Computed values

Q: What does HSE06 give for a neutral interstitial H atom in Ta3Mo5 (Im-3m, cubic) (32-atom cell, Ta-rich) (remark: doubtful: it includes the strain energy of another functional's geometry)?
A: The E_f is -0.09 eV.